Formula  Symmetry  Case  Method  Remark  Result
reaction Ni(tmeda)Cl2* → Ni(CH3N(CH2)CH2CH2N(CH3)CH3)Cl2* + H* on Al/Ni-terminated NiAl(110) precovered with 11.0 H per nm²  -  1.64 nm² cell, tmeda: tetramethylethylenediamine  RPBE//rev-vdW-DF2  any barrier to entering the layer is left out; may be bound too weakly, as this method favours another spin  energy of the transition state relative to the gas-phase reactant 1.91 eV
ZB indium phosphide  -  substitutional W impurity at the In site (W_{In}), charge state q = 0, spin S = 1/2, defect density 1×10²⁰ cm⁻³  r2SCAN + T-matrix and Boltzmann transport  this method missed its lab check; leaves out scattering by the defect's spin or reorientation; sensitive to a small gap between the defect's levels  lattice thermal conductivity at 300 K (with only the defect's mass change) 33.6 W/(m K); lattice thermal conductivity at 300 K (with only the defect's force-constant change) 31.2 W/(m K)
non-crystalline Ga-Zn oxide of metal composition Ga:Zn = 2:1  -  Zn atom (bonded to 4 O; 3.36 Å from the defect) at interstitial H (charge -1; as H on metal; nearest metals Zn at 1.6 Å, Ga at 1.9 Å, Ga at 2.9 Å, Ga at 2.9 Å and Ga at 3.0 Å)  HSE06 on r2SCAN geometries  such values missed their lab check; a learned potential made the glass; usually not the lowest form at this charge  quadrupole coupling C_Q of ⁶⁷Zn 26.1 MHz
aqueous scission of the silicon–germanium bond in SiH(GeH3)2-GeH3 (a molecular model for SiGe) by HF in the presence of H3O⁺  -  direct mechanism with no adduct intermediate, 3 additional explicit waters, preformed etchant complex at 1 mol/L  r2SCAN-D4/SMD//B3LYP-D4  this method missed its lab check; the change with temperature is unreliable; a lower path may exist; ωB97M-V's barriers for Ge and SiGe are far above those from measured etch rates  log10 of the Eyring rate per bond in s⁻¹ (80 °C, 1 mol/L of preassociated etchant) -9.1
amorphous In-Ga oxide (In:Ga = 1:2)  -  O atom (bonded to 1 In and 2 Ga; 3.69 Å from the defect) at interstitial H (charge +1; as a hydroxyl; nearest metals Ga at 2.3 Å, Ga at 2.4 Å, In at 2.8 Å, Ga at 3.0 Å and Ga at 3.0 Å)  LAK on r2SCAN geometries  such values missed their lab check; a learned potential made the glass  quadrupole coupling C_Q of ¹⁷O 4.99 MHz
bare Ru(0001)  -  band of the antisymmetric Mo-Cl stretch of Cl bonded to Mo and Ru (one mode per cell) at the reacting site after the step MoCl4* → MoCl3* + Cl* (earlier: MoCl5 dissociates at its bond to Cl), 1.0 nm² cell  PBEsol  such values missed their lab check in r2SCAN+rVV10; the product may have lower forms  harmonic wavenumber 315 cm-1
ZrSiO4  I41/amd  Ca on Si's site, in the growth that favours it most, with chemical potentials relative to the elements of -5.95 eV for Ca and -7.11 eV for Si  r2SCAN with HSE06 band edges  not converged with the cell's size; an unsure finite-size correction; not checked against measurements  formation energy with Fermi level at valence band top (charge +4) 2.50 eV
an extra B atom in amorphous Ru80P20  -  relaxed from the largest voids, mean over sites  RPBE on r2SCAN geometries  the same calculation in r2SCAN missed its lab check; a learned potential made the glass; some hops end in hardly any well; single hops understate the barrier to diffusion  barrier of the easiest single hop 0.92 eV